{"formula": "a-InGaZnO4 (cooling rate 3 K/ps)", "case": "Zn atom (with a share of the trapped electrons; neighbours O at 1.97, 1.98 and 1.99 Å; nearest metal In at 2.58 Å; 1.99 Å from the defect) at an O vacancy (charge 0; the missing O was bonded to 1 In, 1 Ga and 1 Zn; nearest metals In at 1.7 Å, Zn at 2.0 Å, Ga at 2.1 Å, Zn at 2.8 Å and Ga at 3.1 Å)", "xc": "DFT-r2SCAN", "remark": "such values missed their lab check; a learned potential made the glass; it may ionize in a larger cell", "⁶⁷Zn quadrupolar coupling constant C_Q [MHz]": 11.6, "electric field gradient asymmetry parameter": 0.35}